MACE-MPA-0 (machine-learned potential) run on EuPdRuGe2 (space group I-4m2) finished: E_form = -0.66 eV per atom